crystal  symmetry  theory  static k value
TlC$_6$OF$_5$  P$\bar{1}$  r2SCAN and r2SCAN+rVV10  5
LiMgAlH6  P321  r2SCAN  9
Ba3Ga3TaSi2O14  P321  r2SCAN  12
Cu$_2$YO$_4$  C2/c  PBEsol+U  15
Ba2TiGe2O8  P4bm  r2SCAN  21
Ga$_2$ZnTeSe$_3$  P1  r2SCAN and r2SCAN+rVV10  10
WAgSbO$_6$  P$\bar{3}$1c  r2SCAN  20
V$_2$MnAgO$_7$  C2  r2SCAN+U and HSE06  16